Calculated properties

| Formula | Symmetry | Case | Functional | Remark | Result |
|---|---|---|---|---|---|
| DyMgIn | #189 | holes in the valence band | r2SCAN with spin–orbit coupling | The undoped crystal's own electrons and holes change the coefficient by 10 μV/K or more up to 10²⁰ per cm³ at 300 K, up to 10²¹ at 600 K and up to 10²¹ at 900 K, and the second set's often at heavier doping and lower temperature too. Those values, of which some even have their sign reversed, hang on the overlap, and on giving electrons and holes the same relaxation time. r2SCAN can close a real gap. In the DFT code and without spin-orbit coupling, HSE06 gives these bands no gap | S at carrier concentration 1e+18 cm⁻³ and T = 600 K -27 μV K⁻¹; S at carrier concentration 1e+19 cm⁻³ and T = 600 K -27 μV K⁻¹; S at carrier concentration 1e+20 cm⁻³ and T = 600 K -25 μV K⁻¹; S at carrier concentration 1e+21 cm⁻³ and T = 600 K 33 μV K⁻¹ |
| LiGdP4O12 | C2/c | at 300 K | DFT-r2SCAN | - | a-axis lattice thermal conductivity of a single 100 nm grain 2.2 W/m-K; b-axis κph within one 100 nm crystallite 2.3 W/m-K; single-grain lattice thermal conductivity κl (c axis, 100 nm grain) 1.9 W/m-K |